Computed values

NbCrN [P4/nmm, tetragonal] / LDA / electronic density of states near the Fermi level (within about 0.4 eV): 0.393 states/eV per atom
Mg2Ag3In [P-3m1, trigonal] / HSE06 / electronic density of states near the Fermi level (within about 0.4 eV): 0.193 states/eV per atom
ordered Ba0.5Sr0.5AuSi [P-6m2, hexagonal], 3/3 SL / PBEsol / electronic density of states near the Fermi level (within about 0.4 eV): 0.600 states/eV per atom
CaHfSb2 [R-3m, rhombohedral] / SCAN / electronic density of states near the Fermi level (within about 0.4 eV): 0.221 states/eV per atom
dizirconium carbide [P-3m1, trigonal] / LDA / electronic density of states near the Fermi level (within about 0.4 eV): 0.861 states/eV per atom
In2N [P6_3mc, hexagonal] / LDA / electronic density of states near the Fermi level (within about 0.4 eV): 0.265 states/eV per atom
ordered Nb2Se1.5S1.5 [Pm, monoclinic], 1/1 SL / TASK (remark: doubtful: the cell's symmetry or starting geometry may have kept it from a lower structure) / electronic density of states near the Fermi level (within about 0.4 eV): 0.429 states/eV per atom
BaSrCaMg [P4mm], 1 + 1 superlattice / WC / electronic density of states near the Fermi level (within about 0.4 eV): 1.175 states/eV per atom
Ni2BC [C2/m, monoclinic], 2/2 SL / PBEsol / electronic density of states near the Fermi level (within about 0.4 eV): 0.453 states/eV per atom / Hill shear modulus: 80.12 GPa / VRH Young's modulus: 216.6 GPa / Poisson's ratio (Voigt–Reuss–Hill average): 0.352 / longitudinal wave velocity of the polycrystalline aggregate: 6.933 km s⁻¹ / polycrystalline transverse sound velocity: 3.315 km s⁻¹
Ti2Mn [I4/mmm, tetragonal] / v2-sregTM / electronic density of states near the Fermi level (within about 0.4 eV): 1.267 states/eV per atom
TaNbCr3Co [P2/m, monoclinic], 1/1 SL / AM05 / electronic density of states near the Fermi level (within about 0.4 eV): 1.331 states/eV per atom / spin polarisation in the vicinity of the Fermi level: -0.34 % / largest single-site spin moment (m_max): 0.169 Bohr magnetons
Nb2Te2S [C2/m, monoclinic] / PBEsol / electronic density of states near the Fermi level (within about 0.4 eV): 0.384 states/eV per atom
ordered Os4Al0.5Ga0.5 [P4/n, tetragonal], 2/2 SL / optB86b-vdW / electronic density of states near the Fermi level (within about 0.4 eV): 0.969 states/eV per atom
Zr3AlB [Pm-3m, cubic] / r2SCAN / electronic density of states near the Fermi level (within about 0.4 eV): 0.487 states/eV per atom
CoNiPt2 [Pmmm, orthorhombic], 2/2 SL / PBEsol+SOC / electronic density of states near the Fermi level (within about 0.4 eV): 1.331 states/eV per atom / largest single-site spin moment (m_max): 1.825 Bohr magnetons / maximum on-site orbital magnetic moment (absolute value): 0.115 Bohr magnetons
Hf4Fe3Ir [P4/mmm, tetragonal] / r2SCAN / electronic density of states near the Fermi level (within about 0.4 eV): 0.571 states/eV per atom / spin polarisation in the vicinity of the Fermi level: 21.01 % / largest single-site spin moment (m_max): 1.134 Bohr magnetons / mL (most magnetic element): 0.019 Bohr magnetons